DFT-PBEsol gives a Ga-for-Pb substitution (Ga_{Pb}) (site 1 of 3) in lead zirconium titanium oxide (Pb₃ZrTi₂O₉) (P4mm, no. 99) (substituted fraction x = 1/6) a computed widest gap near the Fermi level of 0.464 eV and a computed gap between filled and empty levels of 0.000 eV.
DFT-PBE predicts that a (101̄1) slab of tantalum vanadium nitride (Ta₂VN₃) (P6̄2m, no. 189) (9.6 Å thick layer) has a density of states within about 0.2 eV of the Fermi level of 0.405 states/eV per atom.
optB88-vdW gives a neutral missing Ti atom (v_{Ti}) (site 2 of 2) in hafnium titanium oxide (HfTi₃O₈) (Cmmm, no. 65) (24-atom simulation cell) (remark: doubtful: the moment doesn't fit the electron count, so bands are partly filled on this k-mesh) a net spin moment of the cell of 3.638 μB and a largest spin moment on one atom of 0.330 μB.
PBE0@PBE predicts that the (010) surface of Na2Bi2S3Te (Cm) (6.3 Å film) has a computed band gap of 1.81 eV.
DFT-PBE predicts that a neutral Ga interstitial (Gaᵢ) in indium gallium aluminum oxide (InGa₂AlO₆) (R3, no. 146) (relative to the pure elements, supercell of 40 atoms) has a defect formation energy of 6.08 eV.
DFT-r2SCAN predicts that a neutral missing P atom (v_{P}) (site 6 of 7) in gallium aluminum phosphide (GaAl₆P₇) (Cm, no. 8) (42-atom simulation cell) has a net spin moment of the cell of 1 μB and a largest spin moment on one atom of 0.152 μB.
DFT-PBEsol predicts that a (1 1 0) slab of cubic zinc sulfide (15.1 Å thick layer) has a computed band gap of 2.29 eV. Experimentally, bulk ZnS (β, F-43m) has a band gap of 3.6 eV (0 K).
LAK predicts that a neutral Ta vacancy in TiTaAl6 (P4/mmm) (32-atom cell, from the pure elements) (remark: doubtful: it includes the strain energy of another functional's geometry) has a defect formation energy of 1.93 eV.
GLLB-SC predicts that a (0 1 0) slab of marcasite iron disulfide (8.1 Å thick layer) (remark: doubtful) has a computed smallest direct gap of 0.829 eV.
DFT-HSE06 gives a (0 1 0) slab of SnGeSb₂Te₅ (Cm, no. 8) (12.4 Å thick layer) an ionization energy of 4.80 eV.
RPBE predicts that Cd₂SO (P4/mmm, no. 123) (remark: doubtful: so small a gap may close between the k-points) has a computed band gap of 0.07 eV.
DFT-PBEsol predicts that Mg2CdZnO4 (Pm) has a mean electronic relative permittivity of 4.062 and a long-wavelength refractive index (mean over directions) of 2.015.
DFT-HSE06 predicts that Na2ThF6 (P-62m) has a computed band gap of 9.05 eV.
MACE-MPA-0 (machine-learned potential) gives Pb₄TeSe₃ (Pm3̄m, no. 221) a highest zone-centre vibration of the computed cell of 86.16 cm⁻¹ and an energy of mixing from PbSe and PbTe in the Fm-3m structure of 29.99 meV/atom.
DFT (LDA) predicts that cadmium mercury chloride (Cd₂HgCl₆) (C2/m, no. 12) has a bulk modulus of 27 GPa.
DFT-r2SCAN predicts that a (1 0 0) slab of orthorhombic ruthenium diboride (11.4 Å thick layer) has a density of states within about 0.2 eV of the Fermi level of 0.248 states/eV per atom.